r2SCAN+D3(BJ)-ATM run on chalcopyrite cadmium germanium phosphide (I-42d), Nb-on-Ge substitution (NbGe), 1 in 8 (remark: doubtful: it includes the strain energy of another functional's geometry) finished: energy of substitution = 0.1 eV
WC run on Ba2 Cl2 P1 Tl1 (11-20) surface (P-6m2), 4.4 Å film finished: calculated E_gap = 0.5 eV
HSE06 hybrid DFT run on delafossite PdCoO2, Hf-on-Pd substitution (HfPd), 1 in 7 finished: density of states within about 0.4 eV of the Fermi energy = 0.129 states/eV per atom
HSE06 hybrid DFT run on Al1 Ca1 Zn1 (C2/m), neutral O interstitial (O_i), 36-atom cell, from the pure elements (remark: doubtful: it includes the strain energy of another functional's geometry) finished: E_f = -3.9 eV
r2SCAN+SOC run on Sc4BiS2 (P21/m), neutral Bi-on-Sc antisite (4-fold site), 28-atom cell finished: density of states within about 0.4 eV of the Fermi energy = 0.539 states/eV per atom
r2SCAN+D3(BJ) run on Ga2Si2O7 (P21/c), (010) surface, 14.1 Å film finished: ionization potential = 8.1 eV
PET-OMat-S (machine-learned potential) run on Li1 O6 Ru1 Sr2 (Fm-3m), neutral Ru vacancy (VRu), 40-atom cell, from the pure elements finished: E_f = 10.8 eV
DFT-LDA run on Ca1 Ni4 Sn2 (101) surface (I4/mcm), 13.6 Å film (remark: doubtful: it includes the strain energy of another functional's geometry) finished: surface energy = 1.5 J/m2
DFT (PBEsol) run on IrAsTe (P213), (001) surface, 15.4 Å film finished: ionization potential = 4.9 eV
DFT (PBEsol) run on Cu5 Pt7 (C2), Ni-on-Pt substitution (NiPt) (site 3 of 5), 1 in 21 finished: density of states within about 0.4 eV of the Fermi energy = 0.946 states/eV per atom
r2SCAN meta-GGA run on 3R-silver aluminate, Co-on-Ag substitution (CoAg), 1 in 7 finished: cell spin magnetic moment = 2.001 μB, maximum site-projected spin moment = 2.018 μB
r2SCAN meta-GGA run on Ag3 Ca1 Sr2 (11-20) surface (P-3m1), 8.0 Å film finished: workfunction = 2.6 eV
HSE06 hybrid DFT run on Nb2 Ta8 Zr1, slab cut parallel to the (001) plane, about 7 Å thick (on the ordered crystal's own axes) finished: density of states within about 0.2 eV of the Fermi energy = 0.777 states/eV per atom
r2SCAN meta-GGA run on La1 Mg2 Pt2 (P4/mmm), neutral Mg vacancy (VMg), 30-atom cell finished: average outward displacement of the defect's nearest neighbors = -0.036 Å, maximum atomic displacement in the host lattice = 0.129 Å
r2SCAN meta-GGA run on In1 Ta4 (100) surface (C2/m), 6.8 Å film (remark: doubtful: the cells may differ in a second way, such as a distortion that only some of them made, so their differences needn't come from the stated change) finished: density of states within about 0.2 eV of the Fermi energy = 1.352 states/eV per atom
DFT-LDA run on Al2 Au8 Mg1 (C2/m) finished: density of states within about 0.4 eV of the Fermi energy = 0.245 states/eV per atom